Calculations on neutral B at an interstitial site in Ca2LaSe3 [P-3m1, trigonal] (24-atom supercell, referenced to the pure elements) with r2SCAN+D3(BJ) (remark: doubtful: it includes the strain energy of another functional's geometry) yield an energy of formation of 2.9 eV.

Calculations on a neutral Pd antisite on the Tl site in YPdTl [P31m, trigonal] (27-atom supercell, referenced to the pure elements) with GGA-PBEsol yield an energy of formation of -0.1 eV.

With MACE-MPA-0 (machine-learned potential), we obtain for a neutral vacancy on the Si sublattice (4-fold site) in EuRhSi3 [I4mm, tetragonal] (25-atom supercell, referenced to the pure elements) an energy of formation of 1.6 eV.

Calculations on a neutral native Ta interstitial in Ta3B2As [P63/mmc, hexagonal] (36-atom supercell, referenced to the pure elements) with PET-OMat-S (machine-learned potential) yield an energy of formation of 6.3 eV.

Calculations on a neutral vacancy on the Ir sublattice in IrPt3 [Pm-3m, cubic] (Ir-rich environment, 32 atoms per supercell) with MACE-MPA-0 (machine-learned potential) yield an energy of formation of 0.5 eV.

Calculations on a neutral vacancy on the Zn sublattice (site 1 of 3) in Sr2Zn4AlGe3 [P-4m2, tetragonal] (30-atom supercell, referenced to the pure elements) with GGA-PBEsol yield an energy of formation of 0.9 eV.

With HSE, we obtain for a neutral Au vacancy (next to 8 Au, 1 Hf and 3 In) in HfAu6In [C2/m] (32-atom cell, from the pure elements) (remark: doubtful: it includes the strain energy of another functional's geometry) an energy of formation of 0.4 eV.

Calculations on a neutral Zn antisite on the Ti site (site 3 of 3) in Ti5Ir6Zn [C2/m, monoclinic] (24-atom supercell, referenced to the pure elements) with r²SCAN yield an energy of formation of 0.3 eV.

With GGA-PBEsol, we obtain for a neutral vacancy on the Hf sublattice in Hf2RuZn [P4/mmm, tetragonal] (32-atom supercell, referenced to the pure elements) an energy of formation of 2.8 eV.

Calculations on a neutral vacancy on the Ga sublattice in Zr2GaN [R3m, rhombohedral] (28-atom supercell, referenced to the pure elements) with r²SCAN yield an energy of formation of 2.9 eV.

With LDA, we obtain for a neutral Al antisite on the Ga site in BeGaAlTe4 [I-4, tetragonal] (35-atom supercell, referenced to the pure elements) (remark: doubtful: it includes the strain energy of another functional's geometry) an energy of formation of -0.3 eV.

Calculations on a neutral Ge-on-Si antisite in Hf4GeSi [I422] (24-atom cell, from the pure elements) with GGA-PBEsol yield an energy of formation of 0.2 eV.